formula & symmetry & system & method & remark & result \\
\hline
Ti8Cd4N7 & P-3m1 & face: (0 1 5) & PBEsol & - & Wulff-averaged surface energy 0.91 J/m2; surface area fraction of the dominant form on the equilibrium crystal shape 54 %; degree of flatness of the equilibrium particle shape 2.58; elongation ratio of the Wulff shape 1; Wulff crystal sphericity 0.74; formation energy of a 5-nanometer particle -1.347 eV atom⁻¹ \\
MgSb6 & C2/m & - & r2SCAN+rVV10 & - & Wulff-averaged surface energy 0.32 J/m2; surface area fraction of the dominant form on the equilibrium crystal shape 28 %; degree of flatness of the equilibrium particle shape 1.02; elongation ratio of the Wulff shape 1.15; Wulff crystal sphericity 0.92; formation energy of a 5-nanometer particle 0.148 eV atom⁻¹ \\
Nb3CaO6 & P6_322 & - & r²SCAN & with most of the surface rearranged & Wulff-averaged surface energy 1.33 J/m2; elongation ratio of the Wulff shape 1; Wulff crystal sphericity 0.96; formation energy of a 5-nanometer particle -2.706 eV atom⁻¹ \\
TaCs3O4 & P2_13 & - & r2SCAN+rVV10 & - & Wulff-averaged surface energy 0.33 J/m2; degree of flatness of the equilibrium particle shape 1; elongation ratio of the Wulff shape 1; formation energy of a 5-nanometer particle -2.401 eV atom⁻¹ \\
ζ-vanadia & - & - & r2SCAN+U & - & Wulff-averaged surface energy 0.30 J/m2; surface area fraction of the dominant form on the equilibrium crystal shape 53 %; degree of flatness of the equilibrium particle shape 2.78; elongation ratio of the Wulff shape 1.02; formation energy of a 5-nanometer particle -2.225 eV atom⁻¹ \\
WSi2O7 & Pmma & - & r²SCAN & - & Wulff-averaged surface energy 0.33 J/m2; surface area fraction of the dominant form on the equilibrium crystal shape 77 %; degree of flatness of the equilibrium particle shape 5.09; elongation ratio of the Wulff shape 1.92; Wulff crystal sphericity 0.51; formation energy of a 5-nanometer particle -2.617 eV atom⁻¹ \\
Al2TeO6 & P42/mnm & face: (0 0 1) & r²SCAN & - & Wulff-averaged surface energy 1.57 J/m2; degree of flatness of the equilibrium particle shape 1; elongation ratio of the Wulff shape 1.33; Wulff crystal sphericity 0.90; formation energy of a 5-nanometer particle -2.254 eV atom⁻¹; relative area of the {001} form in the equilibrium morphology 8 % \\
Ag2Ge13O24 & P2_1/c & - & r²SCAN & - & Wulff-averaged surface energy 0.47 J/m2; surface area fraction of the dominant form on the equilibrium crystal shape 73 %; degree of flatness of the equilibrium particle shape 4.39; elongation ratio of the Wulff shape 1.25; Wulff crystal sphericity 0.60; formation energy of a 5-nanometer particle -1.581 eV atom⁻¹ \\